Computed values

| Crystal | Symmetry | Case | Method | Remark | Total spin moment per cell [Bohr magnetons] | Largest local magnetic moment (spin contribution) [Bohr magnetons] |
|---|---|---|---|---|---|---|
| CdSnSi2O7 | C2, monoclinic | point defect Bi_{Si}, substitution level 1/6 | LDA | - | 0.926 | 0.238 |
| W3MoSe4Te4 | Cm, monoclinic | neutral point defect Se_{i}, supercell size: 24 atoms | r2SCAN | doubtful: the moment doesn't fit the electron count, so bands are partly filled on this k-mesh | 1.874 | 0.575 |
| caesium tetrachloropalladate(II) (Cs2PdCl4) | P4/mmm, tetragonal | neutral point defect V_{Cl}, supercell size: 28 atoms | r2SCAN | - | 1 | 0.641 |
| wakefieldite (yttrium vanadate) | - | point defect Cd_{Y}, 16.7% Cd doping | BLYP+U | doubtful: the moment doesn't fit the electron count, so bands are partly filled on this k-mesh | 0.819 | 0.066 |
| lithium orthogermanate (Li4GeO4) | Cmcm, orthorhombic | point defect Sb_{Ge}, substitution level 1/4 | revTPSS | - | 1 | 0.200 |
| boron nitride (BN) | P-6m2, hexagonal | point defect O_{N} (site 1 of 2), substitution level 1/18 | LDA | doubtful | 0.355 | 0.046 |
| TiSiC2 | R3m, rhombohedral | neutral point defect V_{Ti}, supercell size: 28 atoms | PBEsol | - | 2 | 0.223 |
| rocksalt rubidium hydride | - | neutral point defect V_{Rb}, supercell size: 32 atoms | PBEsol | - | 0.971 | 0.036 |